DFT results

tetragonal perovskite PTO, (001) plane strained biaxially by -0.5%
functional: SCAN
mean in-plane stress, positive in tension: -0.507 GPa

face-centered cubic gold
functional: SevenNet-l3i5 (machine-learned potential)
shear modulus (Hill average): 9.85 GPa
Young's modulus (Hill average): 28.88 GPa
elastic constant C11: 154.2 GPa
elastic constant C12: 131.5 GPa
elastic constant C44: 8.96 GPa
Poisson's ratio (Hill average): 0.465
observed: shear modulus = 28 GPa (fcc, 293 K), Young's modulus = 80 GPa (fcc, 293 K), C11 = 187 GPa (single crystal, 298 K), C12 = 164.5 GPa (single crystal), C44 = 42 GPa (fcc, 298 K), Poisson's ratio = 0.42 (hard drawn)

YGaAl₂N₄ (yttrium gallium aluminum nitride) (Pmm2), in the YScAl₂N₄ lattice
functional: r2SCAN meta-GGA
computed smallest direct gap: 1.254 eV

MgAl intermetallic (R-3m), -1% uniaxial strain parallel to [1-100]
functional: DFT (PBEsol)
volume: 19 Å³ per atom

PtVGeSi (Pm)
functional: DFT (PBEsol)
density of states within about 0.2 eV of the Fermi level: 0.621 states/eV per atom

In6PAs4Sb (Pm)
functional: PET-OMAD-S+D3(BJ) (machine-learned potential)
energy of formation: -0.1 eV per atom

ruthenium ditelluride (RuTe₂) (Pa-3), (001) plane strained biaxially by +3%
functional: PET-OMat-S (machine-learned potential)
lowest optical phonon at the zone centre (negative if imaginary): 87.02 cm⁻¹

SnGeSiS₆ (Cc)
functional: PET-OMat-S (machine-learned potential)
volume: 26 Å³ per atom

MnFe₃Ni₃Co intermetallic (Pmm2), at a pressure of 6 GPa
functional: DFT (PBEsol)
longest distance from Co to its first shell of neighbours: 2.807 Å
change in volume: -3.108 %

MgH2SeO5 (C2/c), on the lattice of MgH2SO5
functional: DFT (PBEsol)
computed band gap: 3.9 eV

zirconium mononitride (ZrN) (P6₃/mmc), in the TaN lattice
functional: DFT (PBEsol)
density of states within about 0.2 eV of the Fermi level: 0.456 states/eV per atom
mean Fermi velocity: 5.407 10⁵ m/s
shear modulus (Hill average): 168.7 GPa
Young's modulus (Hill average): 445.2 GPa
elastic constant C11: 624.8 GPa
elastic constant C12: 298.9 GPa
observed: unstrained ZrN (fcc, Fm-3m): Young's modulus = 510 GPa; unstrained ZrN (rock salt, Fm-3m): shear modulus = 153 GPa (average shear modulus)

K5Cl3Br2 (Immm)
functional: HSE06@PBE
computed smallest direct gap: 5.820 eV

HfNbSiGe (Pmm2)
functional: PET-OMAD-S (machine-learned potential)
remark: without LO-TO splitting
top optical phonon: 392 cm⁻¹

SnSi₉ (tin silicide) (Cm)
functional: GFN1-xTB (tight binding)
hole mass (harmonic mean over directions): 0.263 m_e

Sc₂F₃Cl₃ (P-6m2), in the Lu₂F₃Cl₃ lattice
functional: BLYP
remark: doubtful
hole mass (harmonic mean over directions): 2.312 m_e

HfSSe (P2/m)
functional: MACE-MPA-0+D3(BJ) (machine-learned potential)
volume: 23 Å³ per atom

NbV₃C₂N₂ (Pmm2)
functional: DFT (PBEsol)
volume: 9 Å³ per atom

Pt₃Zn₃Ge₂ (platinum zinc germanide) (Pm)
functional: r2SCAN meta-GGA
remark: doubtful: it relaxed to a cell whose proportions differ from the given one's by over 8%
density of states within about 0.2 eV of the Fermi level: 0.304 states/eV per atom

CsPbCl₂Br perovskite (P4/mmm)
functional: DFT (PBEsol)
hole mass (harmonic mean over directions): 0.163 m_e
shear modulus (Hill average): 9.56 GPa
Young's modulus (Hill average): 25.30 GPa
elastic constant C11: 58.06 GPa
elastic constant C12: 8.59 GPa

Ta2Fe2O6F (Imma)
functional: PBE+U
volume: 12 Å³ per atom

InGaO₃ (indium gallium oxide) (Cm)
functional: DFT (PBE)
remark: doubtful
hole mass (harmonic mean over directions): 4.342 m_e

Sc3InGaN5 (I4mm), -0.5% uniaxial strain along [001]
functional: DFT (PBEsol)
mean transverse strain: 0.155 %

Cd₂Zn₂Se₂TeS (P3m1), in the Hg₂Zn₂Se₂TeS lattice
functional: r²SCANh
computed band gap: 0.8 eV

Ba2CaTi3O9 (P4/mmm), +1% biaxial strain in the (001) plane
functional: SevenNet-0 (machine-learned potential)
volume: 13 Å³ per atom

CrVO4-type PVO4 (Cmcm), -3.6% uniaxial strain along [100]
functional: DFT (PBE)
remark: not the ground state
longest distance from V to its first shell of neighbours: 2.095 Å
mean transverse strain: 1.516 %

CoNiSi₂ (cobalt nickel silicide) (Pmn2₁), (100) plane strained biaxially by -1.5%
functional: DFT (PBEsol)
density of states within about 0.2 eV of the Fermi level: 0.336 states/eV per atom

SiGe (R-3m), (0001) plane strained biaxially by +1%
functional: PBE0@PBE
computed band gap: 1.5 eV
observed: Si0.5Ge0.5 (alloy, amorphous): optical gap = 1.45 eV (film, hydrogenated a-Si,Ge:H, about 50 at.% Ge, glow discharge, Tauc plot)

AuAg3In4 (P3m1)
functional: DFT-LDA
density of states within about 0.2 eV of the Fermi level: 0.319 states/eV per atom

HfO2 (Pca21), -1% biaxial strain in the (001) plane
functional: DFT (PBE)
hole mass (harmonic mean over directions): 1.957 m_e
mean in-plane stress, positive in tension: -4.641 GPa

8H-silicon carbide
functional: DFT (PBEsol)
lattice constant a: 3.081 Å
lattice constant c: 20.15 Å
density: 3.216 g/cm³
mean distance to the nearest neighbour: 1.887 Å
shortest distance from Si to its first shell of neighbours: 1.886 Å
longest distance from Si to its first shell of neighbours: 1.894 Å
observed: a = 3.079, c = 20.147 Å (8H); SiC (phase not stated): density = 3.21 g/cm³ (pore-free)

CSi₃O₈ (Cmmm)
functional: DFT (PBEsol)
hole mass (harmonic mean over directions): 1.337 m_e
shear modulus (Hill average): 125.8 GPa
Young's modulus (Hill average): 322.6 GPa
Poisson's ratio (Hill average): 0.282
longitudinal speed of sound in a polycrystal: 10.01 km/s

VAl₃O₆ (vanadium aluminum oxide) (R3)
functional: DFT (PBE)
volume: 9 Å³ per atom